{"compound": "interfacial Ag in the Mo(110)/Ta-TaN(0001) coincidence interface (Ta-terminated TaN, WC structure type)", "system": "solute coverage 1 atom per 1.05 nm², 15:14 coincidence cell, 0.4° rotation, TaN strained 1.4% and -0.7%", "method": "RPBE", "remark": "the same calculation in r2SCAN missed its lab check; an idealized interface, with no sites tried inside the TaN", "change in Griffith work of interfacial separation per solute atom (Rice-Wang, negative if embrittling), solute on the TaN fracture surface [eV]": -2.04}
{"compound": "scandium at the coincidence-lattice interface between the (001) faces of Mo and TiN", "system": "solute coverage 1 atom per 0.79 nm², 8:9 coincidence cell, 45° rotation, TiN strained -0.7% and -0.7%", "method": "r²SCAN", "remark": "this method missed its lab check; an idealized interface, with no sites tried inside the TiN", "Rice-Wang strengthening energy per solute atom (positive = strengthening, negative = embrittling), solute remaining on the Mo surface [eV]": -0.43, "ΔW_sep (solute on the Mo fracture surface) [J m⁻²]": -0.09}
{"compound": "As at the Σ17 (530)[001] symmetric tilt grain boundary in bcc Mo", "system": "one solute atom per 0.87 nm²", "method": "GGA-PBEsol", "remark": "only its sign in r2SCAN was checked against measurements", "solute-induced change in the work of separation per solute atom in the Rice-Wang model, solute staying where cleavage leaves it (negative = embrittling) [eV]": -1.81}
{"compound": "interfacial Ta in the Ir(111)/N-TiN(111) coincidence interface (N-terminated TiN)", "system": "solute coverage 1 atom per 1.02 nm², 16:13 coincidence cell, 13.9° rotation, TiN strained 0.8% and 0.8%", "method": "RPBE", "remark": "the same calculation in r2SCAN missed its lab check; an idealized interface, with no sites tried inside the TiN", "change in Griffith work of interfacial separation per solute atom (Rice-Wang, negative if embrittling), solute on the TiN fracture surface [eV]": 1.32}
{"compound": "N-site O at the Σ5 (310)[001] symmetric tilt grain boundary of cubic rock-salt TiN", "system": "area per solute atom of 0.57 nm²", "method": "r²SCAN", "remark": "not checked against measurements", "Δ(2γ_int) per solute atom in the Rice-Wang model, solute at its most stable site on either fracture surface (negative = embrittling) [eV]": -0.09, "work of separation with solute minus that without, per area (solute at the most stable site of either fracture surface) [J m⁻²]": -0.03, "free surface segregation energy E_seg (bulk TiN substitutional reference, solute in its lowest-energy site on either fracture surface, exothermic negative) [eV]": -0.71}
{"compound": "Mg substituting for Al at the Σ5 (310)[001] symmetric tilt grain boundary in IrAl with the CsCl structure", "system": "area per solute atom of 0.85 nm²", "method": "GGA-PBEsol", "remark": "not checked against measurements", "Δ(2γ_int) per solute atom in the Rice-Wang model, solute at its most stable site on either fracture surface (negative = embrittling) [eV]": -0.03}
{"compound": "Ti substituting for Al at the coincidence interface of Al-terminated θ-CuAl2(001) with TiN(001)", "system": "one solute atom per 0.72 nm², matched at 1:4 surface cells, rotated by 0°, TiN strained by 0.3% and 0.3%", "method": "RPBE", "remark": "the same calculation in r2SCAN missed its lab check; an idealized interface, with no sites tried inside the TiN", "change in Griffith work of interfacial separation per solute atom (Rice-Wang, negative if embrittling), solute on the CuAl2 fracture surface [eV]": 0.30}
{"compound": "tantalum atom in place of scandium at the Σ5 [001](310) symmetric tilt grain boundary in L12 Al3Sc", "system": "area per solute atom of 1.06 nm²", "method": "GGA-PBEsol", "remark": "not checked against measurements", "Δ(2γ_int) per solute atom in the Rice-Wang model, solute at its most stable site on either fracture surface (negative = embrittling) [eV]": 0.15}
{"compound": "Ni solute at the CSL-matched Cu(111)‖Ti(0001) interface", "system": "A = 0.66 nm² per solute, coincidence lattice of 4:3 surface meshes, azimuthal rotation 30°, Ti strained by -0.6% and -0.6%", "method": "RPBE", "remark": "the same calculation in r2SCAN missed its lab check; an idealized interface, with no sites tried inside the Ti; the conductor would break within itself first", "Rice-Wang strengthening energy per solute atom (positive = strengthening, negative = embrittling), solute remaining on the Ti surface [eV]": 0.00}
{"compound": "In at the [1-100](11-21) STGB in hcp Ru (tilt axis [1-100], boundary plane (11-21))", "system": "area per solute atom of 0.84 nm²", "method": "GGA-PBEsol", "remark": "only its sign in r2SCAN was checked against measurements", "solute-induced change in the work of separation per solute atom in the Rice-Wang model, solute staying where cleavage leaves it (negative = embrittling) [eV]": -1.96}
{"compound": "Ta at the coincidence interface of Cu(111) with Ta-terminated trigonal Ta2N(0001)", "system": "solute coverage 1 atom per 0.72 nm², 13:9 coincidence cell, 13.9° rotation, Ta2N strained -1.2% and -1.2%", "method": "r²SCAN", "remark": "this method missed its lab check; an idealized interface, with no sites tried inside the Ta2N; the conductor would break within itself first", "change in Griffith work of interfacial separation per solute atom (Rice-Wang, negative if embrittling), solute on the Ta2N fracture surface [eV]": 0.97, "change in work of separation per unit area, solute on the Ta2N fracture surface [J m⁻²]": 0.22}
{"compound": "Mn-for-Co substitution at the coincidence-site-lattice interface of CoSi2(111) (Si-terminated) and TaN(0001) (WC-type, N-terminated)", "system": "solute coverage 1 atom per 0.86 nm², 7:12 coincidence cell, 10.9° rotation, TaN strained -2.2% and -2.2%", "method": "GGA-PBEsol", "remark": "the same calculation in r2SCAN missed its lab check; an idealized interface, with no sites tried inside the TaN; a lower structure may exist; the clean interface may be only metastable; the conductor would break within itself first; the fracture surfaces are metastable", "change in Griffith work of interfacial separation per solute atom (Rice-Wang, negative if embrittling), solute on the CoSi2 fracture surface [eV]": 1.35}